Computed values

Task: estimate the r²SCAN result for BNi3PdPt6 (space group Cmcm).
Answer: volume 13.6 Å³/atom

Task: estimate the r²SCAN result for a (011) slab of LaNbO3 (space group Pnma).
Answer: work function Φ 2.54 eV

Task: estimate the HSE result for Sr3GaSb3 (space group P21/c).
Answer: theoretical smallest valence-to-conduction band separation at the same k-point 0.89 eV

Q: What does r²SCAN give for Cu29Be3Ge4 (space group P31m)?
A: The modulus of rigidity is 46 GPa and the elastic modulus is 127 GPa.

Q: What does r2SCAN+rVV10 give for CaMg3Se4 (space group P4/mmm)?
A: The magnetic moment per atom is 0.00 μB per atom.

Q: What does r²SCAN give for Co2ScSi2Zr (space group Pmn21)?
A: The theoretical band gap is 0.00 eV.

Q: What does HSE give for Mg3HgSe4 (space group Pm-3m)?
A: The theoretical band gap is 0.00 eV.

Task: estimate the DD-RSH-CAM with spin-orbit coupling result for BaCaH2S2Sr (space group I4mm).
Answer: theoretical excess of the smallest direct bandgap over the fundamental bandgap at the DD-RSH-CAM level 0.18 eV